| compound | space group | method | result |
|---|---|---|---|
| AuAl₂Bi₂ | C2/c | PBE | electronic density of states near the Fermi level (within about 0.2 eV) 0.348 states/eV per atom |
| Co2PBi | P-6m2 | PET-OMat-S (machine-learned potential) | average volume per atom 15.6 Å^3/atom |